## barium europium iridium oxide (Ba7EuIr2O12) (#155)
r²SCAN results
zz component of the Ir electric-field-gradient tensor in its principal axis system: 26.0 ×10²¹ V/m²
asymmetry parameter of the electric field gradient at Ir: 0.77
magnitude of CQ(Ir): 514 MHz
highest Ir NQR frequency: 281 MHz

## La5AuSe8 (I-4)
r²SCAN+rVV10 results
zz component of the Au electric-field-gradient tensor in its principal axis system: 16.7 ×10²¹ V/m²
asymmetry parameter of the electric field gradient at Au: 0.00
magnitude of CQ(Au): 221 MHz
highest Au NQR frequency: 110 MHz

## yttrium rhodium iridium germanide (YRhIrGe2) (#129)
r²SCAN results
zz component of the Ir electric-field-gradient tensor in its principal axis system: 7.65 ×10²¹ V/m²
asymmetry parameter of the electric field gradient at Ir: 0.00

## cesium mercury palladium chloride (Cs2Hg2PdCl8) (#12)
r²SCAN+rVV10 results
zz component of the Hg electric-field-gradient tensor in its principal axis system: -49.6 ×10²¹ V/m²
asymmetry parameter of the electric field gradient at Hg: 0.29

## intermetallic Ba3Pd7Pt2 (#166)
r²SCAN results
zz component of the Pt electric-field-gradient tensor in its principal axis system: -9.57 ×10²¹ V/m²
asymmetry parameter of the electric field gradient at Pt: 0.00

## intermetallic Sc8MgIr2 (#12)
r²SCAN results
zz component of the Ir electric-field-gradient tensor in its principal axis system: -31.2 ×10²¹ V/m²
asymmetry parameter of the electric field gradient at Ir: 0.07

## barium gold antimonide (BaAuSb2) (#63)
r²SCAN+rVV10 results
zz component of the Au electric-field-gradient tensor in its principal axis system: 6.50 ×10²¹ V/m²
asymmetry parameter of the electric field gradient at Au: 0.17

## intermetallic MgRh14Ir (#123)
r²SCAN results
zz component of the Ir electric-field-gradient tensor in its principal axis system: 2.04 ×10²¹ V/m²
asymmetry parameter of the electric field gradient at Ir: 0.00